DFT results

compound  space group  case  theory  remark  result
Cd2Mg2STe3  Cm  -  PBEsol  doubtful  εs 10
PSrY2  R-3m  on the lattice of CaY2P  optB88-vdW  -  N(E) within ~0.2 eV of EF 1.031 states/eV per atom; avg. Fermi velocity vF 2.154 10⁵ m/s